First-principles data

A Si–F defect pair (SiHf–FO) in monoclinic HfO₂ (P2₁/c) (charge +1, on the O site with 3 Hf at 2.04 to 2.14 Å) was studied in DFT (r2SCAN) (remark: such values missed their lab check), where its initial-state O 1s BE shift vs. pristine bulk (one atom, 4.2 Å from defect center) equals 0.40 eV.
Within DFT (r2SCAN), P on Si's site next to a vacancy of Si in alpha-quartz SiO2 (P3221) (charge -3) (remark: such values missed their lab check; an unsure alignment) is found to have an initial-state O 1s BE shift vs. pristine bulk (one atom, 1.0 Å from defect center) of -2.53 eV, an initial-state O 1s BE shift vs. pristine bulk (one atom, 2.0 Å from defect center) of -2.49 eV, an initial-state O 1s BE shift vs. pristine bulk (one atom, 2.4 Å from defect center) of -3.70 eV, an initial-state O 1s core-level binding-energy shift relative to the perfect crystal (single atom 2.9 Å from the defect center, lower value of the 2 inequivalent sites at that distance) of -5.76 eV, an O 1s BE shift vs. defect-free bulk in the initial-state approximation (single atom 2.9 Å from the defect centre, higher-valued of 2 environments at this distance) of -3.41 eV and an initial-state O 1s BE shift vs. pristine bulk (one atom, 3.0 Å from defect center) of -2.20 eV.